First-principles data

According to mBEEF, neutral interstitial H (Hᵢ) in AlNbZrC (P6̄m2, no. 187) (32-atom cell) has a N(E) within ~0.4 eV of E_F of 0.329 states/eV per atom.

At the LDA level, Ni₃W (101̄0) (P6₃/mmc, no. 194) (8.7 Å film) (remark: doubtful: it includes the strain energy of another functional's geometry) shows a surface energy γ of 2.52 J m-2.

According to r2SCAN, CdRb₂O₂ (010) (Pbcn, no. 60) (9.5 Å film) has an electron affinity χ of 1.71 eV.

According to PBEsol, Ag₃Rh₂Mg₄ (0001) (P3̄m1, no. 164) (8.4 Å film) has a N(E) within ~0.2 eV of E_F of 0.372 states/eV per atom.

According to r2SCAN, a neutral Pt-site vacancy (V_Pt) (next to 1 Nb and 11 Pt) in Pt₈Nb (I4/mmm, no. 139) (27-atom cell) has a mean outward NN displacement Δr around the defect of -0.049 Å and a greatest distance moved by any host atom of 0.081 Å.

At the r2SCAN+SOC level, hexagonal SnTi₃ (101̄1) (6.9 Å film) shows a workfunction of 3.49 eV.

At the HSE06 level, Gd substituting for Sc (8-fold site) in Sc5Si3 (P63/mcm) (1 in 20) (remark: doubtful: it includes the strain energy of another functional's geometry) shows a substitution energy of 0.82 eV.

According to rev-vdW-DF2, a neutral Al-site vacancy (V_Al) (site 1 of 2) in Al₄La₃Si₆ (P3̄m1, no. 164) (52-atom cell, from the pure elements) (remark: doubtful: it includes the strain energy of another functional's geometry) has an energy of formation of 1.23 eV.

At the r2SCAN level, a neutral La vacancy in LaRuRhAs2 (I-4m2) (25-atom cell) shows a mean outward NN displacement Δr around the defect of 0.008 Å and a greatest distance moved by any host atom of 0.094 Å.

According to PBEsol, a (100) surface slab of SrS₃ (about 13 Å thick, with O for the outermost S) (remark: doubtful: the cells may differ in a second way, such as a distortion that only some of them made, so their differences needn't come from the stated change) has an ionisation energy of 4.55 eV.

According to MEAM (force field), CoCr₆Mn₂ (Immm, no. 71) (remark: doubtful: it relaxed to a cell whose proportions differ from the given one's by over 8%) has a polycrystalline transverse sound velocity of 2.709 km s⁻¹ and an elastic-constant Debye temperature T_D of 396.8 K.

According to HSE06, GaInNa₂S₄ (I4̄, no. 82) has an E_form of -1.02 eV atom⁻¹.